Calculated properties

Antisite Ga on the Se sublattice (Ga_Se) in chalcopyrite silver gallium selenide [I-42d] was studied in HSE06 hybrid DFT (remark: further charges may be stable), where its transition level above valence band (+3/+1) equals 0.17 eV, its transition level below conduction band (+3/+1) equals 1.27 eV, its transition level above valence band (+1/0) equals 0.84 eV, its transition level below conduction band (+1/0) equals 0.60 eV, its transition level above valence band (0/-1) equals 1.18 eV and its transition level below conduction band (0/-1) equals 0.26 eV.